PbSnS2 (Pmc21, orthorhombic) | HSE | calculated band gap: 1.18 eV; vs experiment: PbSnS2 (Pnma): optical gap = 1.05 eV
Be2SiS4 (I-4, tetragonal) | r2SCAN+rVV10 | calculated band gap: 2.89 eV
NaSbSe2 (R-3m, rhombohedral) | r²SCAN | calculated band gap: 0.93 eV; vs experiment: NaSbSe2 (Fm-3m): band gap = 1.3 eV (298 K, approximate)
WBSe3 (P3m1) | DD-r2SCANH with spin-orbit coupling | calculated band gap: 1.70 eV
PtSnO4 (I4/m, tetragonal) | r²SCAN | calculated band gap: 2.24 eV
Lu6WO12 (R-3, rhombohedral) | HSE | calculated band gap: 4.50 eV
Sn23O44 (P2/m) | HSE | calculated band gap: 0.19 eV
Co3(C2O4)(SeO3)2 (C2/m) | r2SCAN+U | calculated band gap: 2.70 eV
B3 MgO | HSE | calculated band gap: 5.27 eV; vs experiment: MgO (rock-salt, Fm-3m): band gap = 8.0 eV (approximate value)
Sn4W7S14Cl8 (P3) | r2SCAN+rVV10 | calculated band gap: 1.79 eV
Sr2EuNb4O8Te (P21/m, monoclinic) | r²SCAN | calculated band gap: 0.60 eV
CuBe2BS4 (I-4, tetragonal) | r²SCAN | calculated band gap: 2.32 eV
NdAg3As (P4/nmm, tetragonal), no spin | r²SCAN (remark: 4f levels left out) | calculated band gap: 0.00 eV
Na4Zn3V3O12Cl (P63) | DD-r2SCANH with r2SCAN's spin-orbit coupling | calculated band gap: 7.57 eV
PbBiMnO4 (P21/c, monoclinic) | r2SCAN+U | calculated band gap: 1.39 eV
BaCu2 (P6/mmm, hexagonal) | r²SCAN | calculated band gap: 0.00 eV
Ni2V2O7 (C2/m, monoclinic) | r2SCAN+U | calculated band gap: 2.28 eV
RbIrNbO6 (P2, monoclinic) | HSE | calculated band gap: 1.66 eV
Ni(NO3)2 (P21/c, monoclinic) | r2SCAN+U | calculated band gap: 3.33 eV
PbLa2ZnS5 (I4/mcm, tetragonal) | HSE | calculated band gap: 2.19 eV
CuBe2GaTe4 (I-4, tetragonal) | DD-r2SCANH with spin-orbit coupling | calculated band gap: 1.45 eV
Ga4Bi3Sb (I-42m) | r2SCAN+rVV10 | calculated band gap: 0.00 eV
BiTeF (R-3m, rhombohedral) | HSE | calculated band gap: 0.83 eV
Bi2S3 (P21/m, monoclinic) | r2SCAN+D4 | calculated band gap: 1.46 eV; vs experiment: Bi2S3 (Pnma): band gap = 1.3 eV (298 K)